DFT results

rev-vdW-DF2 predicts that Sb on Mo's site in free-standing monolayer 2H-MoSe2 (remark: not checked against measurements) has a formation energy when neutral (from solid Sb and bcc Mo) of 4.65 eV.